{"compound": "β-Ga2O3 (C2/m) with 8.33% Ta occupancy of the Ga sublattice (N_Ta = 3.2×10²¹ cm⁻³)", "system": "ordered neutral dopants, site CN = 6 (O neighbors), undoped-host lattice (r2SCAN), site sym. m, w/o SOC", "method": "LAK on r2SCAN geometries", "remark": "not checked against measurements; dopant states pin the Fermi level, so the carrier count is an estimate", "tantalum character of the conduction band edge [%]": 16, "CBM spin splitting (minority − majority) [eV]": 0.184}